Computed values

Within ωB97M-V//r2SCAN+rVV10, tetrakis(dimethylamido)hafnium adsorbed on a full inhibitor layer of benzoic acid (bound by PhCOOH + NH2* → C7H5O2* + NH3; 4.3 per nm²), less one molecule per cell, on amorphous Si3N4 surface with 4.3 NH2 nm⁻² and 4.3 NH nm⁻² (1.16 nm² cell) (remark: not checked against measurements; one patch of a glass that a learned potential made; the slab has a lower form) is found to have an adsorption energy for molecular (undissociated) adsorption, negative if favourable of -0.82 eV.
The initial uptake of MoF6 with no inhibitor on bare Mo(110) versus hydroxylated wurtzite ZnO(0001), with 5.6 bridging OH per nm² (precursor at 10 Pa) was studied in transition-state theory on optB88-vdW//r2SCAN+rVV10 (no better than guessing on published processes) (remark: r2SCAN+rVV10 missed its lab check on sticking probabilities; first steps on ideal surfaces, not a film's selectivity; this approach missed its lab check on selectivity; uptake on Mo(110) may be too high; uptake on ZnO may be too high), where its log10 of the relative uptake rate on Mo(110) versus ZnO at 250 °C equals 0.0, its log10 of the relative uptake rate on Mo(110) versus ZnO at 400 °C equals 0.0 and its log10 of the relative uptake rate on Mo(110) versus ZnO at 550 °C equals 0.0.
The reaction HfCl4 → HfCl3* + Cl* at a full inhibitor layer of FC6H4NH2 (bound by FC6H4NH2 → C6H5NF* + ½ H2; 2.7 per nm²), less one molecule per cell, on bare W(110) (1.48 nm² cell) was studied in r2SCAN+rVV10 (remark: not checked against measurements; from a constrained structure, not a true saddle), where its TS energy relative to separated reactants equals -3.26 eV and its ΔE_TS = E_TS(with inhibitor) − E_TS(without inhibitor), best site on each surface equals -0.24 eV.
Within r2SCAN+rVV10, the reaction Ru(EtCp)2 → C14H17Ru* + H* (by C-H scission; Ru(EtCp)2 = bis(ethylcyclopentadienyl)ruthenium) at a full inhibitor layer of (diethylamino)trimethylsilane (bound by SiMe3(NEt2) → SiC7H18N* + ½ H2; 1.9 per nm²), less one molecule per cell, on clean (0001) facet of Ru (1.57 nm² cell) (remark: not checked against measurements; an unconfirmed saddle; the inhibitors move aside, over an unknown barrier) is found to have a TS energy relative to separated reactants of -1.56 eV, an E_a from the adsorbed state of 0.82 eV and a ΔE_TS = E_TS(with inhibitor) − E_TS(without inhibitor), best site on each surface of 0.74 eV.
The reaction Ru(cymene)(chd) → Ru(cymene)* + chd* (Ru(cymene)(chd) = (1,3-cyclohexadiene)(p-cymene)ruthenium) at a full inhibitor layer of aniline (bound by aniline → C6H6N* + ½ H2; 4.5 per nm²) on pristine TiN(100) (1.78 nm² cell, gas at 10 Pa) was studied in transition-state theory on r2SCAN+rVV10 (remark: not checked against measurements; a surface atom is drawn up, over an unknown barrier; from a constrained structure, not a true saddle; with estimated vibrations), where its log10 of the attempt frequency for reaction from the adsorbed state in s⁻¹ at 250 °C equals 12.6 and its log10 of the surface reaction rate constant relative to the adsorbed state, k in s⁻¹, T = 250 °C equals -45.6.
The reaction [C8H18O3P]H* + MoCl5 → [C8H18O3P]MoCl4* + HCl at a full inhibitor layer of octylphosphonic acid (bound by OctPO3H2 → OctPO3H2*; 4.5 per nm²) on amorphous Al2O3 with 7.2 OH/nm² (1.11 nm² cell, gas at 10 Pa) was studied in transition-state theory on r2SCAN+rVV10 (remark: not checked against measurements; from a constrained structure, not a true saddle; one patch of a glass that a learned potential made; the reference layer relaxed to a lower form; the slab has a lower form; with estimated vibrations), where its Arrhenius parameter E_a for the rate constant from the adsorbed state at 400 °C equals 2.51 eV, its log10 of the attempt frequency for reaction from the adsorbed state in s⁻¹ at 400 °C equals 10.3, its log10 of the surface reaction rate constant relative to the adsorbed state, k in s⁻¹, T = 400 °C equals -8.5 and its log10 of the reactive uptake coefficient at 400 °C equals -22.6.
Within r2SCAN+rVV10, the reaction MoOF3* + H2 → MoHF3(OH)* on amorphous HfO2 with 6.7 OH per nm², carrying the product of O-H* + MoOF4 → O-MoOF3* + HF (1.19 nm² cell) (remark: one patch of a glass that a learned potential made; the precursor's own reaction is doubtful) is found to have a Bader charge on the reacting Mo atom in the transition state of 2.84 e and a Bader charge on the reacting O atom in the transition state of -0.95 e.
Within r2SCAN+rVV10, the reaction O-H* + HfCp(NMe2)3 → O-Hf(C5H5)(NMe2)2* + HNMe2 (HfCp(NMe2)3 = (cyclopentadienyl)tris(dimethylamido)hafnium) on (0001)-oriented 4H-SiC whose topmost Si atoms each carry one OH (0.98 nm² cell) (remark: not checked against measurements; on the hexagonally stacked one of this polytype's two terraces) is found to have a reaction energy to the fully separated products, referenced to the separated reactants of -0.86 eV and a reaction energy between isolated reactants and isolated products, surface annealed of -0.98 eV.